Computed values

We ran optB88-vdW//r2SCAN+rVV10 on an inhibitor layer of aniline (bound by aniline → C6H6N* + ½ H2) on W(110), with half a layer of O in threefold hollows (2×1) (1.70 nm² cell) (remark: r2SCAN+rVV10 missed its lab check on layers' densities and losses) and found that its ΔE per molecule added, θ = 0 → 0.6 nm⁻² is -1.26 eV.
When the reaction RuCpEt(CO)2 → Ru(C5H5)(CO)2* + Et* (RuCpEt(CO)2 = dicarbonyl(cyclopentadienyl)(ethyl)ruthenium) at a full inhibitor layer of butanethiol (bound by BuSH → C4H9S* + ½ H2; 5.6 per nm²) on TiN (100), bare (in-plane cell area 1.78 nm²) is calculated with r2SCAN+rVV10 (remark: not checked against measurements; from a constrained structure, not a true saddle; the reference layer relaxed to a lower form), the TS energy relative to separated reactants is 5.17 eV and the change in transition-state energy due to the inhibitor (inhibited − uninhibited, most favorable site on each) is 5.50 eV.
When the reaction Ru(EtCp)2 → C14H17Ru* + H* (by C-H scission, with the H going to the surface's O; Ru(EtCp)2 = bis(ethylcyclopentadienyl)ruthenium) at a full inhibitor layer of butanethiol (bound by BuSH → C4H9S* + ½ H2; 5.7 per nm²) on ruthenium (0001) surface with an ordered (2×2) oxygen adlayer in hcp hollows at 1/4 monolayer coverage (in-plane cell area 1.76 nm²) is calculated with rev-vdW-DF2//r2SCAN+rVV10 (remark: not checked against measurements; from a constrained structure, not a true saddle; the inhibitors move aside, over an unknown barrier), the TS energy relative to separated reactants is 4.71 eV, the E_TS − E_IS, with the adsorbed state as initial state (IS) is 5.16 eV and the change in transition-state energy due to the inhibitor (inhibited − uninhibited, most favorable site on each) is 5.28 eV.
When the reaction Mo(CO)6 → Mo(CO)5* + CO on alpha-cristobalite SiO2(101) with 4.9 surface OCH3 sites/nm² (in-plane cell area 1.63 nm²) is calculated with r2SCAN+rVV10 (remark: this method missed its lab check on barriers), the TS energy relative to separated reactants is 0.81 eV.
We ran transition-state theory on r2SCAN+rVV10 on the reaction Hf(NMe2)4 → HfC8H24N4(H)* (in which the surface's O-H bond parts, with what it took from the surface in brackets; Hf(NMe2)4 = tetrakis(dimethylamido)hafnium) at a full inhibitor layer of 1-hexyne (bound by BuCCH + OH* → C6H9* + H2O; 5.0 per nm²), less one molecule per cell, on amorphous HfO2 film surface with an areal OH density of 6.7/nm² (in-plane cell area 1.19 nm², pressure of the gas 10 Pa) (remark: not checked against measurements; from a constrained structure, not a true saddle; one patch of a glass that a learned potential made; the product can fall back, so it assumes a further step that takes 1 s; the top may be a constrained point on the way into the layer; with estimated vibrations) and found that its log₁₀ of the net reaction rate per surface site (s⁻¹) at 150 °C, side reactions ignored is -11.0, its log₁₀ of the net reaction rate per surface site (s⁻¹) at 250 °C, side reactions ignored is -12.9 and its log₁₀ of the net reaction rate per surface site (s⁻¹) at 350 °C, side reactions ignored is -14.1.
We ran rev-vdW-DF2//r2SCAN+rVV10 on bis(acetylacetonato)dioxomolybdenum adsorbed on a full inhibitor layer of aniline (bound by aniline + OH* → C6H6N* + H2O; 4.5 per nm²), less one molecule per cell, on amorphous Al2O3 film surface with an areal OH density of 7.2/nm² (in-plane cell area 1.11 nm²) (remark: not checked against measurements; crowded by its periodic images; one patch of a glass that a learned potential made; the slab has a lower form) and found that its energy of molecular adsorption, with negative values meaning bound is -0.73 eV.
We ran transition-state theory on optB88-vdW//r2SCAN+rVV10 on the reaction Si-H* + MoOCl4 → Si-MoOCl3* + HCl on H-terminated Si(110) (one H per top-layer Si atom) (in-plane cell area 1.25 nm², pressure of the gas 10 Pa) (remark: not checked against measurements) and found that its activation energy from the local Arrhenius slope for gaseous product desorption at 250 °C is 0.19 eV and its 250 °C desorption rate constant of the gaseous product, as log10(k/s⁻¹) is 12.3.
We ran transition-state theory on rev-vdW-DF2//r2SCAN+rVV10 on the reaction Ru(tmm)(CO)3 → Ru(tmm)(CO)2* + CO* (Ru(tmm)(CO)3 = tricarbonyl(trimethylenemethane)ruthenium) at a full inhibitor layer of aniline (bound by aniline → C6H6N* + ½ H2; 3.9 per nm²), less one molecule per cell, on Cu (100), bare (in-plane cell area 1.01 nm², pressure of the gas 10 Pa) (remark: not checked against measurements; from a constrained structure, not a true saddle; the inhibitors move aside, over an unknown barrier; the product can fall back, so it assumes a further step that takes 1 s; the top may be a constrained point on the way into the layer; with estimated vibrations) and found that its log₁₀ of the net reaction rate per surface site (s⁻¹) at 150 °C, side reactions ignored is -15.5, its log₁₀ of the net reaction rate per surface site (s⁻¹) at 250 °C, side reactions ignored is -15.0 and its log₁₀ of the net reaction rate per surface site (s⁻¹) at 350 °C, side reactions ignored is -14.6.
When H2 adsorbed on Cu2O(100) with 5.6 bridging OH per nm² (a model of copper's native oxide), carrying the product of O-H* + MoO2(acac)2 → O-MoO2(acac)* + Hacac (in-plane cell area 1.43 nm²) is calculated with r2SCAN+rVV10 (remark: the precursor's own reaction is doubtful), the adsorption-induced change in cell dipole moment, positive with the positive end outward is -0.01 e Å, the adsorption-energy ZPE correction is 0.07 eV and the entropy of adsorption in the harmonic approximation at 250 °C and 1 bar is -81 J/(mol K).
We ran optB88-vdW//r2SCAN+rVV10 on the reaction N-H* + Ru(EtCp)2 → N-Ru(EtCp)* + EtCpH (Ru(EtCp)2 = bis(ethylcyclopentadienyl)ruthenium) on β-Si3N4(0001) with a mixed termination of Si-H at 6.0 nm⁻² and NH at 6.0 nm⁻² (in-plane cell area 1.50 nm²) (remark: not checked against measurements; the gaseous product is hardly bound there) and found that its reaction energy with the products still adsorbed, referenced to the separated reactants is 1.57 eV.
We ran optB88-vdW//r2SCAN+rVV10 on the reaction C11H19O2* + H2 → Hthd + H* at a full inhibitor layer of 2,2,6,6-tetramethyl-3,5-heptanedione (enol) (bound by Hthd → C11H19O2* + ½ H2; 1.3 per nm²) on bare Mo(110) (1.54 nm² cell) (remark: r2SCAN+rVV10 missed its lab check on layers' densities and losses; a bond of the adsorbed molecule is much longer than in the gas; a higher saddle may lie on the way) and found that its E_TS − E_IS, with the adsorbed state as initial state (IS) is 1.15 eV.
We ran rev-vdW-DF2//r2SCAN+rVV10 on the reaction Ru(tmm)(CO)3 → C7H5O3Ru* + H* (by C-H scission; Ru(tmm)(CO)3 = tricarbonyl(trimethylenemethane)ruthenium) on bare WC(0001), ending in W (0.88 nm² cell) (remark: r2SCAN+rVV10 missed its lab check on barriers; the adsorbed molecule has a nearly broken bond) and found that its E_TS − E_IS, with the adsorbed state as initial state (IS) is 0.58 eV.
We ran RPBE//r2SCAN+rVV10 on the reaction O-H* + Ru(chd)(CO)3 → O-Ru(CO)3(chd·H)* (Ru(chd)(CO)3 = tricarbonyl(1,3-cyclohexadiene)ruthenium) on disordered RuO2 layer on Ru(0001), with 3.8 OH per nm² (a model of ruthenium's native oxide) (1.57 nm² cell) (remark: not checked against measurements; its electronic state is in doubt; one patch of a glass that a learned potential made; other bonds change too) and found that its reaction energy with the products still adsorbed, referenced to the separated reactants is 1.17 eV.
We ran HSE06-D3(BJ)//r2SCAN+rVV10 on tricarbonyl(trimethylenemethane)ruthenium adsorbed on (0001) facet of hexagonal La2O3 bearing 10.0 hydroxyl (OH) groups per square nanometer (in-plane cell area 1.20 nm²) (remark: not checked against measurements; includes a rearrangement of the surface; the slab has a lower form; the surface has many forms, and lower ones may exist) and found that its energy of molecular adsorption, with negative values meaning bound is -0.93 eV.
When bis(ethylcyclopentadienyl)ruthenium adsorbed on a full inhibitor layer of acetic acid (bound by AcOH → C2H3O2* + ½ H2; 6.8 per nm²), less one molecule per cell, on Co (0001), bare (in-plane cell area 1.47 nm²) is calculated with optB88-vdW//r2SCAN+rVV10 (remark: not checked against measurements), the energy of molecular adsorption, with negative values meaning bound is -0.82 eV.
We ran transition-state theory on r2SCAN+rVV10 on MoO2Cl2 adsorbed on θ-TaN(0001), with a full layer of NH in the places of the next N (0.89 nm² cell) (remark: not checked against measurements; crowded by its periodic images; the adsorbed molecule is an ion) and found that its Arrhenius activation energy of molecular desorption at 250 °C is 0.88 eV, its log10(A_des / s⁻¹) for molecular desorption at 250 °C is 16.0, its common logarithm of k_des in s⁻¹ for the molecularly adsorbed species leaving intact at 150 °C is 5.5, its common logarithm of k_des in s⁻¹ for the molecularly adsorbed species leaving intact at 250 °C is 7.5, its common logarithm of k_des in s⁻¹ for the molecularly adsorbed species leaving intact at 350 °C is 8.9 and its common logarithm of k_des in s⁻¹ for the molecularly adsorbed species leaving intact at 450 °C is 9.8.